{"compound": "GaInO₃ II", "system": "Mo_Ga defect, substituted fraction x = 1/6", "method": "PBEsol+DMFT", "largest lasting moment of a d shell in the paramagnet [μB]": 2.676, "largest instantaneous moment of a d shell [μB]": 2.852}